Simulation summary

[transition-state theory on optB88-vdW//r2SCAN+rVV10] W native oxide, modeled as a-WO3 with 4.1 OH/nm², reaction O-H* + Ru(EtCp)2 → O-Ru(EtCp)* + EtCpH (Ru(EtCp)2 = bis(ethylcyclopentadienyl)ruthenium) at a full inhibitor layer of acetic acid (bound by AcOH + OH* → C2H3O2* + H2O; 3.4 per nm²), less one molecule per cell,, at a gas pressure of 10 Pa, in a 1.46 nm² simulation cell (remark: not checked against measurements; from a constrained structure, not a true saddle; its electronic state is in doubt; one patch of a glass that a learned potential made; with estimated vibrations): Arrhenius parameter Ea for the rate constant from the adsorbed state at 250 °C = 1.37 eV, log10(k/s⁻¹) from the adsorbed state at 250 °C = -0.1
[transition-state theory on rev-vdW-DF2//r2SCAN+rVV10] bare Ru(0001), reaction Hf(NMe2)4 → C8H23HfN4* + H* (by C-H scission; Hf(NMe2)4 = tetrakis(dimethylamido)hafnium) at a full inhibitor layer of methoxytrimethylsilane (bound by SiMe3(OMe) → SiC4H11O* + ½ H2; 2.5 per nm²), less one molecule per cell,, 1.57 nm² cell, gas at 10 Pa (remark: not checked against measurements; a higher saddle may lie on the way; an unconfirmed saddle; the inhibitors move aside, over an unknown barrier; with estimated vibrations): Arrhenius parameter Ea for the rate constant from the adsorbed state at 250 °C = 0.26 eV, log10(k/s⁻¹) from the adsorbed state at 250 °C = 10.6, log10 of the probability of reaction per gas-surface collision at 250 °C = -3.2
[transition-state theory on rev-vdW-DF2//r2SCAN+rVV10] amorphous SiO2 with 4.1 OH/nm², reaction OH* + triazole → C2H2N3* + H2O (triazole = 1,2,4-triazole), at a gas pressure of 10 Pa, in a 1.45 nm² simulation cell (remark: this method missed its lab check on sticking probabilities; one patch of a glass that a learned potential made; the slab has a lower form): Arrhenius parameter Ea for the rate constant from the adsorbed state at 250 °C = 1.36 eV, log10(k/s⁻¹) from the adsorbed state at 250 °C = -1.6, log10 of the backward rate constant (s⁻¹) at 250 °C = 6.4, log10 of the probability of reaction per gas-surface collision at 250 °C = -8.6
[transition-state theory on optB88-vdW//r2SCAN+rVV10] bare (110) face of molybdenum, reaction [C6H5N]H* + Hf(NMe2)4 → [C6H5N]Hf(NMe2)3* + HNMe2 (Hf(NMe2)4 = tetrakis(dimethylamido)hafnium) at a full inhibitor layer of aniline (bound by aniline → C6H6N* + ½ H2; 2.6 per nm²), at a gas pressure of 10 Pa, in a 1.54 nm² simulation cell (remark: not checked against measurements; with estimated vibrations): Arrhenius parameter Ea for the rate constant from the adsorbed state at 250 °C = 1.36 eV, log10(k/s⁻¹) from the adsorbed state at 250 °C = -4.0, log10 of the backward rate constant (s⁻¹) at 250 °C = 1.5, log10 of the probability of reaction per gas-surface collision at 250 °C = -14.2
[transition-state theory on ωB97M-V//r2SCAN+rVV10] amorphous HfO2 with 6.7 OH/nm², reaction O-H* + BCl3 → O-BCl2* + HCl, at a gas pressure of 10 Pa, in a 1.19 nm² simulation cell (remark: r2SCAN+rVV10 missed its lab check on sticking probabilities; includes a surface proton's move; one patch of a glass that a learned potential made; the products lie above the transition state; the saddle covers only an earlier part of the step; with estimated vibrations): Arrhenius parameter Ea for the rate constant from the adsorbed state at 250 °C = 0.34 eV, log10(k/s⁻¹) from the adsorbed state at 250 °C = 9.9
[transition-state theory on HSE06-D3(BJ)//r2SCAN+rVV10] amorphous Al2O3 with 7.2 OH per nm², reaction [C3H7O]* + Mo(CO)6 → [C3H7O]Mo(CO)5* + CO at a full inhibitor layer of isopropanol (bound by iPrOH + OH* → C3H7O* + H2O; 3.6 per nm²), 1.11 nm² cell, gas at 10 Pa (remark: not checked against measurements; one patch of a glass that a learned potential made; the slab has a lower form; with estimated vibrations): Arrhenius parameter Ea for the rate constant from the adsorbed state at 250 °C = 1.79 eV, log10(k/s⁻¹) from the adsorbed state at 250 °C = -5.0, log10 of the backward rate constant (s⁻¹) at 250 °C = 10.3, log10 of the probability of reaction per gas-surface collision at 250 °C = -17.9
[transition-state theory on rev-vdW-DF2//r2SCAN+rVV10] bare (111) face of copper, reaction HfCp(NMe2)3 → C11H22HfN3* + H* (by C-H scission; HfCp(NMe2)3 = (cyclopentadienyl)tris(dimethylamido)hafnium) at a full inhibitor layer of acetic acid (bound by AcOH → C2H3O2* + ½ H2; 6.7 per nm²), less one molecule per cell,, at a gas pressure of 10 Pa, in a 1.48 nm² simulation cell (remark: not checked against measurements; an unconfirmed saddle; with estimated vibrations): Arrhenius parameter Ea for the rate constant from the adsorbed state at 250 °C = 1.09 eV, log10(k/s⁻¹) from the adsorbed state at 250 °C = 2.2, log10 of the probability of reaction per gas-surface collision at 250 °C = -13.2
[transition-state theory on rev-vdW-DF2//r2SCAN+rVV10] amorphous Si3N4 surface with 4.3 NH2 nm⁻² and 4.3 NH nm⁻², reaction N-H* + HfCl4 → N-HfCl3* + HCl at a full inhibitor layer of HCOOH (bound by HCOOH + NH2* → CHO2* + NH3; 4.3 per nm²), at a gas pressure of 10 Pa, in a 1.16 nm² simulation cell (remark: not checked against measurements; its edge-sharing tetrahedra may be unusually reactive; one patch of a glass that a learned potential made; the slab has a lower form; with estimated vibrations): Arrhenius parameter Ea for the rate constant from the adsorbed state at 250 °C = 1.72 eV, log10(k/s⁻¹) from the adsorbed state at 250 °C = -3.5, log10 of the probability of reaction per gas-surface collision at 250 °C = -7.3
[transition-state theory on rev-vdW-DF2//r2SCAN+rVV10] pristine TiN(100), reaction MoCl5 → MoCl4* + Cl* at a full inhibitor layer of butylphosphonic acid (bound by BuPO3H2 → PC4H10O3* + ½ H2; 5.6 per nm²), at a gas pressure of 10 Pa, in a 1.78 nm² simulation cell (remark: not checked against measurements; a surface atom is drawn up, over an unknown barrier; from a constrained structure, not a true saddle; the adsorbed precursor is ionized, so this holds only at about one per cell; with estimated vibrations): Arrhenius parameter Ea for the rate constant from the adsorbed state at 400 °C = 6.28 eV, log10(k/s⁻¹) from the adsorbed state at 400 °C = -36.3
[transition-state theory on rev-vdW-DF2//r2SCAN+rVV10] bare W(110), reaction Hf(OiPr)4 → Hf(OiPr)3* + OiPr* (Hf(OiPr)4 = tetraisopropoxohafnium) at a full inhibitor layer of aniline (bound by aniline → C6H6N* + ½ H2; 2.0 per nm²), less one molecule per cell,, 1.48 nm² cell, gas at 10 Pa (remark: not checked against measurements; an unconfirmed saddle; with estimated vibrations): Arrhenius parameter Ea for the rate constant from the adsorbed state at 250 °C = 0.69 eV, log10(k/s⁻¹) from the adsorbed state at 250 °C = 6.5, log10 of the backward rate constant (s⁻¹) at 250 °C = 12.1, lg(rf / s⁻¹) per site, reverse reaction excluded, T = 250 °C = 4.1
[transition-state theory on HSE06-D3(BJ)//r2SCAN+rVV10] Cu2O(100) with a bridging OH density of 5.6 nm⁻², as a model of the native oxide on Cu, reaction Ru(EtCp)2 → C14H17Ru* + H* (by C-H scission; Ru(EtCp)2 = bis(ethylcyclopentadienyl)ruthenium) at a full inhibitor layer of acetic acid (bound by AcOH + OH* → C2H3O2* + H2O; 5.6 per nm²), at a gas pressure of 10 Pa, in a 1.43 nm² simulation cell (remark: not checked against measurements; a higher saddle may lie on the way; other bonds change too; with estimated vibrations): Arrhenius parameter Ea for the rate constant from the adsorbed state at 250 °C = 3.65 eV, log10(k/s⁻¹) from the adsorbed state at 250 °C = -21.1, lg(rf / s⁻¹) per site, reverse reaction excluded, T = 250 °C = -30.0
[transition-state theory on HSE06-D3(BJ)//r2SCAN+rVV10] model native oxide of Mo: a-MoO3, 4.1 OH nm⁻², reaction O-H* + HfCpCl3 → O-Hf(C5H5)Cl2* + HCl (HfCpCl3 = trichloro(cyclopentadienyl)hafnium), at a gas pressure of 10 Pa, in a 1.46 nm² simulation cell (remark: r2SCAN+rVV10 missed its lab check on sticking probabilities; one patch of a glass that a learned potential made): Arrhenius parameter Ea for the rate constant from the adsorbed state at 250 °C = 0.40 eV, log10(k/s⁻¹) from the adsorbed state at 250 °C = 8.6, log10 of the backward rate constant (s⁻¹) at 250 °C = 12.2, log10 of the probability of reaction per gas-surface collision at 250 °C = -3.4
[transition-state theory on r2SCAN+rVV10] amorphous Ta2O5 with 4.7 OH/nm², reaction [C2H5O]* + Hf(NMe2)4 → NMe2* + [C2H5O]Hf(NMe2)3 (Hf(NMe2)4 = tetrakis(dimethylamido)hafnium) at a full inhibitor layer of ethanol (bound by EtOH + OH* → C2H5O* + H2O; 4.7 per nm²), at a gas pressure of 10 Pa, in a 1.27 nm² simulation cell (remark: not checked against measurements; from a constrained structure, not a true saddle; one patch of a glass that a learned potential made; the products lie above the transition state; the slab has a lower form; with estimated vibrations): Arrhenius parameter Ea for the rate constant from the adsorbed state at 250 °C = 0.98 eV, lg(A/s⁻¹) for the forward reaction of the adsorbed reactant, T = 250 °C = 13.1, log10(k/s⁻¹) from the adsorbed state at 250 °C = 3.7, log10 of the probability of reaction per gas-surface collision at 250 °C = -9.0